When a neutral missing Ru atom (v_Ru) in RuCuAl₄ (P4/mmm) (24-site supercell, all Δμ = 0 relative to the elemental phases) is calculated with PBE, the formation energy is 2.58 eV. We ran PBEsol on a Ta-for-Hf substitution (Ta_Hf) in a sheet of Hf₂ZrSe₆ (dopant: Ta, 16.7%) (remark: doubtful) and found that its net spin moment of the cell is 0.494 μB and its largest spin moment on one atom is 0.094 μB. When a neutral Au self-interstitial (Auᵢ) in fluorite-type AuIn₂ (cell size N_atoms = 24) is calculated with PBEsol, the largest shift of a host atom is 0.070 Å. We ran PBE+D3 on the (112̄0) Na₃Li₃Sb₂ surface (P3m1) (12.7 Å thick) and found that its calculated smallest direct gap is 0.755 eV. When K₆ZnSe₄ (P6₃mc) is calculated with rSCAN (remark: doubtful: it includes the strain energy of another functional's geometry), the formation energy is -1.25 eV/atom. We ran LDA (VWN) on a (111) film of LiZn (about 11 Å thick) and found that its density of states within about 0.2 eV of the Fermi level is 0.376 states/eV per atom. When a sheet of W₂Mo₂S₅Se₃ (Cm) (layer count 2) is calculated with PBE+D3(BJ), the cleavage energy is 0.57 J/m2. We ran r2SCAN on the (110) LiRuGa₂ surface (Fm3̄m) (6.4 Å thick) and found that its density of states within about 0.2 eV of the Fermi level is 0.462 states/eV per atom. When epsilon-TiH2 (I4/mmm) is calculated with r2SCAN, the density of states within about 0.4 eV of the Fermi level is 0.367 states/eV per atom. We ran WC on Nb₂CIn MAX phase and found that its density of states within about 0.4 eV of the Fermi level is 0.447 states/eV per atom. When the (110) zinc-blende TaC surface (17.0 Å thick) is calculated with r2SCAN, the surface energy is 2.38 J/m2. As measured, TaC (phase not stated) has a mean surface energy of 1.29 J/m² (1373 K). When BaCa₃Zn₂N₄ (Amm2) is calculated with PBE, the longitudinal speed of sound in a polycrystal is 5.099 km/s, the transverse speed of sound in a polycrystal is 2.703 km/s and the elastic Debye temperature is 341.8 K.